Computed values

compound; case; method; remark; energy of the hydroxyl pair with respect to the undissociated molecule [eV]
single water molecule incorporated molecularly or as two hydroxyl groups in amorphous InGaZnO4 with a low density of 5.53 g cm⁻³; at a site beside a void where it rests at charge 0 as two hydroxyls, with O bonded to Ga at 1.94 Å, In at 2.27 Å, and O bonded to Zn at 1.94 Å, In at 2.09 Å; HSE06; "a learned potential made the glass; not checked against measurements, and a related check on crystals missed; one site in one model"; -0.51
H2O/2OH defect from one additional water molecule in amorphous In-Ga-Zn-O (cation composition 2:3:1); at a site beside a void where it rests at charge 0 as two hydroxyls, with O bonded to Zn at 2.03 Å, In at 2.17 Å, In at 2.49 Å, and O bonded to Zn at 2.00 Å, In at 2.18 Å, In at 2.29 Å; HISS; "a learned potential made the glass; not checked against measurements, and a related check on crystals missed; one site in one model"; -0.99
H2O/2OH defect from one additional water molecule in amorphous In-Ga-Zn-O (cation composition 3:1:2); at a site beside a void where it rests at charge 0 as two hydroxyls, with O bonded to In at 2.19 Å, In at 2.21 Å, In at 2.27 Å, and O bonded to Zn at 2.03 Å, In at 2.10 Å; HISS; "a learned potential made the glass; not checked against measurements, and a related check on crystals missed; one site in one model; includes a lasting rearrangement of the glass"; -1.48
H2O/2OH defect from one additional water molecule in amorphous In-Ga-Zn-O (cation composition 2:1:1); at a site beside a void where it rests at charge 0 as two hydroxyls, with O bonded to In at 2.15 Å, In at 2.18 Å, In at 2.45 Å, and O bonded to Zn at 1.95 Å, In at 2.11 Å; r2SCAN; "a learned potential made the glass; not checked against measurements, and a related check on crystals missed; one site in one model"; -0.40
a-In2O3 + 1 H2O (incorporated molecularly or as 2 OH); at a site beside a void where it rests at charge 0 as two hydroxyls, with O bonded to In at 2.16 Å, In at 2.29 Å, In at 2.31 Å, and O bonded to In at 2.12 Å, In at 2.24 Å, In at 2.63 Å; DD-PBE0; "a learned potential made the glass; not checked against measurements, and a related check on crystals missed; one site in one model"; -0.87
one added water molecule (whole or as two hydroxyls) in amorphous In-Zn oxide (In:Zn = 2:1); at a site beside a void where it rests at charge 0 as two hydroxyls, with O bonded to Zn at 1.94 Å, In at 2.18 Å, Zn at 2.23 Å, and O bonded to Zn at 2.20 Å, In at 2.20 Å, In at 2.21 Å; r2SCAN; "a learned potential made the glass; not checked against measurements, and a related check on crystals missed; one site in one model"; -0.41
one added water molecule (whole or as two hydroxyls) in amorphous In-Zn oxide (In:Zn = 5:1); at a site beside a void where it rests at charge 0 as two hydroxyls, with O bonded to Zn at 2.00 Å, In at 2.27 Å, In at 2.28 Å, and O bonded to Zn at 2.10 Å, In at 2.20 Å, In at 2.22 Å; HSE06 (relaxed in HSE06); "a learned potential made the glass; not checked against measurements, and a related check on crystals missed; one site in one model"; -0.86
one added water molecule (whole or as two hydroxyls) in amorphous In-Zn oxide (In:Zn = 1:3); at a site beside a void where it rests at charge 0 as two hydroxyls, with O bonded to Zn at 1.95 Å, Zn at 2.09 Å, Zn at 2.13 Å, and O bonded to Zn at 2.01 Å, In at 2.19 Å, Zn at 2.46 Å; HSE06 (relaxed in HSE06); "a learned potential made the glass; not checked against measurements, and a related check on crystals missed; one site in one model; includes a lasting rearrangement of the glass"; -0.70
H2O/2OH defect from one additional water molecule in amorphous In-Ga-Zn-O (cation composition 1:3:6); at a site beside a void where it rests at charge 0 as two hydroxyls, with O bonded to Ga at 1.94 Å, Zn at 1.97 Å, Zn at 2.25 Å, and O bonded to Zn at 1.95 Å, Zn at 1.97 Å; r2SCAN; "a learned potential made the glass; not checked against measurements, and a related check on crystals missed; one site in one model"; -0.02
H2O/2OH defect from one additional water molecule in amorphous In-Ga-Zn-O (cation composition 2:1:2); at a site beside a void where it rests at charge 0 as two hydroxyls, with O bonded to In at 2.10 Å, In at 2.12 Å, and O bonded to Zn at 2.06 Å, Zn at 2.16 Å, In at 2.32 Å; DD-PBE0; "a learned potential made the glass; not checked against measurements, and a related check on crystals missed; one site in one model; includes a lasting rearrangement of the glass"; -0.74
one added water molecule (whole or as two hydroxyls) in amorphous Ga-Zn oxide (Ga:Zn = 5:1); at a site beside a void where it rests at charge 0 as two hydroxyls, with O bonded to Ga at 1.97 Å, Ga at 2.08 Å, Ga at 2.11 Å, and O bonded to Ga at 1.86 Å, Ga at 2.15 Å; HSE06; "a learned potential made the glass; not checked against measurements, and a related check on crystals missed; one site in one model"; -0.17
one added water molecule (whole or as two hydroxyls) in amorphous In-Zn oxide (In:Zn = 1:5); mean over sites beside voids; HSE06 (relaxed in HSE06); "a learned potential made the glass; not checked against measurements, and a related check on crystals missed"; -0.92
one added water molecule (whole or as two hydroxyls) in amorphous In-Ga oxide (In:Ga = 1:5); at a site beside a void where it rests at charge 0 as two hydroxyls, with O bonded to Ga at 1.89 Å, In at 2.20 Å, Ga at 2.26 Å, and O bonded to Ga at 1.93 Å, Ga at 1.94 Å; DD-PBE0; "a learned potential made the glass; not checked against measurements, and a related check on crystals missed; one site in one model"; -0.65
a-Ga2O3 + 1 H2O (incorporated molecularly or as 2 OH); at a site beside a void where it rests at charge 0 as two hydroxyls, with O bonded to Ga at 1.90 Å, Ga at 1.97 Å, and O bonded to Ga at 1.91 Å, Ga at 2.02 Å; HSE06 (relaxed in HSE06); "a learned potential made the glass; not checked against measurements, and a related check on crystals missed; one site in one model"; -0.38
one added water molecule (whole or as two hydroxyls) in amorphous In-Ga oxide (In:Ga = 1:1); at a site beside a void where it rests at charge 0 as two hydroxyls, with O bonded to In at 2.12 Å, In at 2.17 Å, and O bonded to Ga at 1.99 Å, Ga at 2.09 Å, In at 2.27 Å; HISS; "a learned potential made the glass; not checked against measurements, and a related check on crystals missed; one site in one model; includes a lasting rearrangement of the glass"; 0.03
H2O/2OH defect from one additional water molecule in amorphous In-Ga-Zn-O (cation composition 5:1:3); at a site beside a void where it rests at charge 0 as two hydroxyls, with O bonded to In at 2.15 Å, In at 2.31 Å, and O bonded to Zn at 2.25 Å, In at 2.35 Å, In at 2.42 Å; HSE06 (relaxed in HSE06); "a learned potential made the glass; not checked against measurements, and a related check on crystals missed; one site in one model; includes a lasting rearrangement of the glass"; -1.16
one added water molecule (whole or as two hydroxyls) in amorphous In-Zn oxide (In:Zn = 1:2); at a site beside a void where it rests at charge 0 as two hydroxyls, with O bonded to In at 2.12 Å, In at 2.20 Å, and O bonded to Zn at 1.99 Å, In at 2.25 Å, In at 2.33 Å; HISS; "a learned potential made the glass; not checked against measurements, and a related check on crystals missed; one site in one model"; -0.16
H2O/2OH defect from one additional water molecule in amorphous In-Ga-Zn-O (cation composition 1:1:2); at a site beside a void where it rests at charge 0 as two hydroxyls, with O bonded to Ga at 1.86 Å, In at 2.21 Å, and O bonded to Zn at 1.96 Å, Zn at 2.11 Å, In at 2.22 Å; DD-PBE0; "a learned potential made the glass; not checked against measurements, and a related check on crystals missed; one site in one model"; -0.98
one added water molecule (whole or as two hydroxyls) in amorphous In-Ga-Zn oxide (In:Ga:Zn = 3:1:1); at a site beside a void where it rests at charge 0 as two hydroxyls, with O bonded to In at 2.20 Å, In at 2.21 Å, In at 2.42 Å, and O bonded to Ga at 1.88 Å, In at 2.16 Å; HSE06 (relaxed in HSE06); "a learned potential made the glass; not checked against measurements, and a related check on crystals missed; one site in one model"; -0.94
H2O/2OH defect from one additional water molecule in amorphous In-Ga-Zn-O (cation composition 1:1:4); at a site beside a void where it rests at charge 0 as two hydroxyls, with O bonded to Ga at 1.88 Å, Zn at 2.04 Å, Zn at 2.30 Å, and O bonded to Zn at 1.93 Å, Zn at 1.99 Å; HSE06 (relaxed in HSE06); "a learned potential made the glass; not checked against measurements, and a related check on crystals missed; one site in one model"; -0.19
one added water molecule (whole or as two hydroxyls) in amorphous Ga-Zn oxide (Ga:Zn = 1:5); at a site beside a void where it rests at charge 0 as two hydroxyls, with O bonded to Zn at 2.01 Å, Zn at 2.05 Å, Zn at 2.09 Å, and O bonded to Ga at 1.94 Å, Zn at 2.07 Å, Zn at 2.12 Å; HSE06; "a learned potential made the glass; not checked against measurements, and a related check on crystals missed; one site in one model; includes a lasting rearrangement of the glass"; -0.37
one added water molecule (whole or as two hydroxyls) in amorphous In-Zn oxide (In:Zn = 1:1); at a site beside a void where it rests at charge 0 as two hydroxyls, with O bonded to Zn at 1.91 Å, Zn at 2.03 Å, In at 2.34 Å, and O bonded to Zn at 1.97 Å, In at 2.23 Å, Zn at 2.29 Å; HISS; "a learned potential made the glass; not checked against measurements, and a related check on crystals missed; one site in one model"; -0.57
one added water molecule (whole or as two hydroxyls) in amorphous Ga-Zn oxide (Ga:Zn = 1:1); at a site beside a void where it rests at charge 0 as two hydroxyls, with O bonded to Zn at 1.96 Å, Zn at 2.02 Å, Zn at 2.14 Å, and O bonded to Zn at 1.95 Å, Zn at 1.99 Å, Zn at 2.35 Å; HSE06; "a learned potential made the glass; not checked against measurements, and a related check on crystals missed; one site in one model"; -0.13
H2O/2OH defect from one additional water molecule in amorphous In-Ga-Zn-O (cation composition 4:1:1); at a site beside a void where it rests at charge 0 as two hydroxyls, with O bonded to Ga at 2.04 Å, In at 2.34 Å, In at 2.38 Å, and O bonded to In at 2.21 Å, In at 2.24 Å, In at 2.28 Å; r2SCAN; "a learned potential made the glass; not checked against measurements, and a related check on crystals missed; one site in one model"; -0.91
H2O/2OH defect from one additional water molecule in amorphous In-Ga-Zn-O (cation composition 10:1:1); at a site beside a void where it rests at charge 0 as two hydroxyls, with O bonded to In at 2.12 Å, In at 2.14 Å, and O bonded to In at 2.12 Å, In at 2.18 Å; HSE06; "a learned potential made the glass; not checked against measurements, and a related check on crystals missed; one site in one model"; -0.73
one added water molecule (whole or as two hydroxyls) in amorphous Ga-Zn oxide (Ga:Zn = 2:1); at a site beside a void where it rests at charge 0 as two hydroxyls, with O bonded to Zn at 1.99 Å, Zn at 2.00 Å, Zn at 2.18 Å, and O bonded to Zn at 2.01 Å, Zn at 2.04 Å, Ga at 2.12 Å; HSE06 (relaxed in HSE06); "a learned potential made the glass; not checked against measurements, and a related check on crystals missed; one site in one model"; -1.01
H2O/2OH defect from one additional water molecule in amorphous In-Ga-Zn-O (cation composition 1:2:1); at a site beside a void where it rests at charge 0 as two hydroxyls, with O bonded to Zn at 2.02 Å, Ga at 2.05 Å, Ga at 2.05 Å, and O bonded to Zn at 2.03 Å, In at 2.12 Å; HISS; "a learned potential made the glass; not checked against measurements, and a related check on crystals missed; one site in one model"; -0.51
H2O/2OH defect from one additional water molecule in amorphous In-Ga-Zn-O (cation composition 1:4:1); at a site beside a void where it rests at charge 0 as two hydroxyls, with O bonded to Ga at 1.90 Å, Zn at 2.08 Å, In at 2.38 Å, and O bonded to Zn at 1.96 Å, Zn at 2.11 Å, In at 2.28 Å; HSE06 (relaxed in HSE06); "a learned potential made the glass; not checked against measurements, and a related check on crystals missed; one site in one model; includes a lasting rearrangement of the glass"; -0.13
one added water molecule (whole or as two hydroxyls) in amorphous In-Ga oxide (In:Ga = 3:1); at a site beside a void where it rests at charge 0 as two hydroxyls, with O bonded to Ga at 1.94 Å, In at 2.18 Å, and O bonded to In at 2.21 Å, In at 2.23 Å; HSE06; "a learned potential made the glass; not checked against measurements, and a related check on crystals missed; one site in one model"; -1.00
one added water molecule (whole or as two hydroxyls) in amorphous Ga-Zn oxide (Ga:Zn = 1:2); at a site beside a void where it rests at charge 0 as two hydroxyls, with O bonded to Ga at 1.92 Å, Zn at 2.13 Å, Zn at 2.16 Å, and O bonded to Ga at 1.86 Å, Zn at 2.16 Å; r2SCAN; "a learned potential made the glass; not checked against measurements, and a related check on crystals missed; one site in one model"; -0.15
H2O/2OH defect from one additional water molecule in amorphous In-Ga-Zn-O (cation composition 2:1:3); at a site beside a void where it rests at charge 0 as two hydroxyls, with O bonded to Zn at 1.92 Å, Zn at 2.01 Å, In at 2.25 Å, and O bonded to Zn at 1.92 Å, Zn at 2.06 Å, Zn at 2.20 Å; r2SCAN; "a learned potential made the glass; not checked against measurements, and a related check on crystals missed; one site in one model"; -0.33
H2O/2OH defect from one additional water molecule in amorphous In-Ga-Zn-O (cation composition 5:1:6); at a site beside a void where it rests at charge 0 as two hydroxyls, with O bonded to In at 2.18 Å, In at 2.29 Å, In at 2.34 Å, and O bonded to Zn at 1.98 Å, In at 2.18 Å; HSE06 (relaxed in HSE06); "a learned potential made the glass; not checked against measurements, and a related check on crystals missed; one site in one model; includes a lasting rearrangement of the glass"; -0.42